{"formula": "bare Si(100), with buckled dimers (p(2×2)) versus dried amorphous SiO2, with strained, exposed Si and 1.4 free OH per nm²", "case": "initial uptake of SiCl4 with no inhibitor, precursor at 10 Pa", "xc": "transition-state theory on r2SCAN+rVV10 (no better than guessing on published processes)", "remark": "this method missed its lab check on sticking probabilities; first steps on ideal surfaces, not a film's selectivity; one patch of a glass that a learned potential made; the limits are for a further step that takes 1 s or no time; the slab has a lower form; this approach missed its lab check on selectivity; uptake on bare Si may be too low", "log10[r_uptake(bare Si)/r_uptake(dried SiO2)] at 500 °C (lower bound)": 1.7}